First-principles data

Formula	System	Functional	Remark	Minimum ALD-window substrate temperature (50–400 °C scanned) [°C]
thermal ALD of Ru on Ru(0001) from Ru(dmbd)(CO)3, then O2, then CH3OH	doses: 10 Pa for 2 s then 100 Pa for 10 s then 100 Pa for 10 s, with 5 s purges, dmbd: 2,3-dimethylbutadiene	a mean-field microkinetic model on rev-vdW-DF2 (worse than guessing on published processes)	this model missed its lab check; the model has no sink for the precursor's carbon, so any that stays limits growth; rests on which adsorbates are assumed to crowd each other; the precursor may go on decomposing, so the real window may end far lower; the film may be impure	175
thermal ALD of Rh on Rh(111) using CpRh(butadiene) followed by O₃ and then H₂	doses: 10 Pa for 2 s then 100 Pa for 10 s then 100 Pa for 10 s, with 5 s purges	a mean-field microkinetic model on RPBE//rev-vdW-DF2 (worse than guessing on published processes)	this model missed its lab check; the precursor already loosens a ligand as it lands; the model has no sink for the precursor's carbon, so any that stays limits growth	125